Computed values

| Formula | Symmetry | Case | Theory | WF [eV] |
|---|---|---|---|---|
| Sr2Pt4Ga3Al | P-4m2 | (100) surface, ending in SrPt2Ga2 over SrPt2GaAl | r2SCAN | 3.6 |
| Cr3Ga | Pm-3n | (111) surface, ending in half a plane of Cr over Ga | r2SCAN | 4.0 |
| (11-21)-oriented LaRh3Si2 surface | P6/mmm | top layer Rh, then LaRh2Si2 | r2SCAN | 4.2 |
| BeCdSn2As4 | I-42m | (110) surface, ending in half a plane of As over 2 Sn | r²SCAN+rVV10 | 4.7 |
| (10-11)-oriented Ca2LaAg2Al7 surface | R-3m | top layer Ag, then 2 Al | r2SCAN | 4.2 |
| (111)-oriented Heusler Rh2MnGe surface | Fm-3m | top layer Rh, then Ge | r2SCAN | 4.2 |
| (103)-oriented GdAu2Si2 surface | I4/mmm | top layer Au, then Si | r2SCAN | 4.3 |
| (102)-oriented Sc3RuRh2Ge3 surface | Amm2 | top layer 2 Ge, then 2 Sc | r2SCAN | 4.0 |